Calculated properties

When Pb<sub>3</sub>Sb<sub>8</sub>S<sub>15</sub> (C2/c) is calculated with r2SCAN+rVV10 shifted to the HSE06 gap, the refractive index (589 nm, 16° from c) is 3.27, the n(589 nm) at 21° from the a axis is 3.79 and the index of refraction along b at a wavelength of 589 nm is 3.89.

We ran r2SCAN on Cu<sub>2</sub>ZnSiTe<sub>2</sub>S<sub>2</sub> (C2) and found that its shear modulus μ is 32.1 GPa, its Young's modulus is 83.3 GPa, its Poisson ratio is 0.30, its mass density is 5.12 g/cm³, its B is 69.2 GPa and its elastic anisotropy index Aᵁ is 0.80.

We ran r2SCAN on CsCuHfS3 (Cmcm) and found that its m<sub>h</sub>* along a is 0.34 mₑ, its hole effective mass along the c axis is 0.87 mₑ and its b-axis hole effective mass is 36 mₑ.

When HfTiB<sub>3</sub> (Cmcm) is calculated with r2SCAN, the unscreened Drude plasma frequency ħω_p is 4.09 eV, the smallest principal Drude plasma energy ħω_p is 3.22 eV, the lowest-energy plasmon is 22.06 eV, the solar absorptance of an opaque sample is 47 %, the T<sub>vis</sub> of a 10 nm film is 23 % and the width of the photon-energy range with hyperbolic dispersion is 0.00 eV.

We ran HSE06 on Cu<sub>2</sub>CdSnTe<sub>2</sub>S<sub>2</sub> (Fmm2) and found that its computed band gap is 0.56 eV.

We ran r2SCAN on Sc<sub>2</sub>ZrGaO (P4/mmm) and found that its avg. Bader charge (Sc) is 1.33 e, its avg. Bader charge (Zr) is 0.98 e, its avg. Bader charge (Ga) is -2.04 e and its avg. Bader charge (O) is -1.59 e.

We ran r2SCAN+rVV10 on PdGa<sub>2</sub>I<sub>4</sub>Br<sub>2</sub>Cl<sub>2</sub> (C2/m) and found that its band center ε_5p − E<sub>VBM</sub> of occupied I states is -2.00 eV, its per-atom electron population of the occupied Br(4p) states is 5.3, its band center ε_4p − E<sub>VBM</sub> of occupied Br states is -1.80 eV, its per-atom electron population of the occupied Cl(3p) states is 5.4 and its band center ε_3p − E<sub>VBM</sub> of occupied Cl states is -2.21 eV.

When CaFeV(P<sub>2</sub>O<sub>7</sub>)<sub>2</sub> (P1) is calculated with r2SCAN+U shifted to the HSE06 gap, the RI (λ = 589 nm, close to the ac-plane normal) is 1.69, the refractive index (589 nm, 23° from c) is 1.71 and the n(589 nm) at 22° from the a axis is 1.74.

When SrPa2N4 (Cmcm) is calculated with r2SCAN shifted to the HSE06 gap, the computed E<sub>onset</sub> − E<sub>g</sub> is 0.74 eV, the optical absorption edge at 10 μm⁻¹ (direct transitions only) is 3.25 eV, the direct-transition absorption coefficient α(589 nm) is 0.16 per μm and the ideal PCE at 0.5 μm absorber thickness (direct transitions only) is 10.1 %.

We ran r2SCAN on Ca<sub>2</sub>PdIn<sub>6</sub> (P-3m1) and found that its shear modulus μ is 14.7 GPa, its Young's modulus is 40.6 GPa, its Poisson ratio is 0.38, its mass density is 6.50 g/cm³, its B is 54.1 GPa and its elastic anisotropy index Aᵁ is 1.0.

We ran r2SCAN on KCoAu<sub>3</sub>(CN)<sub>6</sub> (P312) and found that its Co spin moment magnitude (with SOC) is 2.61 μ_B and its net spin magnetic moment including spin–orbit interaction is 3.00 μB per formula unit.

We ran r2SCAN on Ca<sub>3</sub>Fe<sub>4</sub>Ga<sub>4</sub> (I-43m) and found that its V/N is 19.6 Å^3/atom.

We ran r2SCAN on Ca3Pt4Si2 (C2/m) and found that its formation energy per atom is -1.02 eV/atom.

We ran r2SCAN on Sr<sub>2</sub>Pd<sub>4</sub>CuP<sub>3</sub> (P-4m2) and found that its volume-normalised absorption cross-section of a small spherical particle in water over 400–700 nm is 26 μm²/μm³ and its volume-normalised absorption cross-section of a small spherical particle in water over 700–1350 nm is 9.4 μm²/μm³.

When CsGeAt<sub>3</sub> (R3m) is calculated with r2SCAN+rVV10, the hole effective mass in the ab plane is 0.25 mₑ and the hole effective mass along the c axis is 0.093 mₑ.

When NiPt<sub>2</sub>O<sub>6</sub> (P-31m) is calculated with r2SCAN+U, the worst-axis resistivity scaling figure of merit ρ<sub>0</sub> × λ is 63.4 ×10⁻¹⁶ Ω m² and the transport spin polarization P<sub>t</sub> is -100 %.